DFT results

titanium(III) nitride (Fm3̄m), unsupported (111) film with a thickness of 0.37 nm, made, 3 atomic planes, top and bottom surfaces terminated by titanium by RPBE on rescaled r2SCAN geometries (remark: this method missed its lab check on elements' work functions) => work function Φ 4.36 eV
O/RuAl(110) with 16.0 O atoms nm⁻² adsorbed on the originally clean surface, 1.00 nm² surface cell by RPBE//r2SCAN+rVV10 (remark: a rebuilt layer, which a real surface needn't reach; r2SCAN+rVV10 missed its lab check on level shifts; r2SCAN+rVV10's magnetism here may be an artefact) => Φ 4.72 eV, shift in work function (ΔΦ) caused by the surface modification 0.14 eV
pseudomorphic Ti on monolayer WSe2, 2 monolayers by r2SCAN+rVV10 => Φ 3.75 eV, d_min(first layer–Se_sub) 2.58 Å, Bader charge q per atom, first atomic layer 0.43 e, abs(ms) per atom in the topmost layer, Hirshfeld partitioning 1.33 Bohr magnetons, top-layer d-band center, εd − EF 1.27 eV
BH/Ir(211), surface cell area 1.09 nm² by rev-vdW-DF2 => work function Φ at 0.9 nm⁻² 5.55 eV, mean net charge per adsorbate from Bader analysis, coverage 0.9 per nm² 0.16 e, work function Φ at 5.5 nm⁻² 5.67 eV, mean net charge per adsorbate from Bader analysis, coverage 5.5 per nm² 0.20 e, work function Φ at 9.1 nm⁻² 5.71 eV, mean net charge per adsorbate from Bader analysis, coverage 9.1 per nm² 0.23 e
columbium (Im3̄m), freestanding [111]-oriented nanowire, 1.97 nm in diameter,, 48 atoms per unit cell by RPBE on rescaled r2SCAN geometries (remark: this method missed its lab check on elements' work functions) => work function Φ 4.10 eV
NH₂/RuSi(110), CsCl-type, Ru/Si-terminated surface, surface cell area 0.97 nm² by rev-vdW-DF2 => work function Φ at 1.0 nm⁻² 4.58 eV, mean net charge per adsorbate from Bader analysis, coverage 1.0 per nm² -0.63 e, work function Φ at 4.1 nm⁻² 3.30 eV, mean net charge per adsorbate from Bader analysis, coverage 4.1 per nm² -0.66 e, work function Φ at 6.2 nm⁻² 2.92 eV, mean net charge per adsorbate from Bader analysis, coverage 6.2 per nm² -0.68 e
pseudomorphic rhenium on tantalum (100), 2 ML film by r2SCAN+rVV10 => Φ 4.51 eV, d_min(first layer–Ta_sub) 2.84 Å, Bader charge q per atom, first atomic layer -0.40 e, abs(ms) per atom in the topmost layer, Hirshfeld partitioning 0.00 Bohr magnetons, top-layer d-band center, εd − EF -0.76 eV
initially bare Cu(111), after adsorbing 18.2 F per nm², 0.66 nm² cell by RPBE//r2SCAN+rVV10 (remark: a rebuilt layer, which a real surface needn't reach; r2SCAN+rVV10 missed its lab check on level shifts) => Φ 6.38 eV, shift in work function (ΔΦ) caused by the surface modification 1.72 eV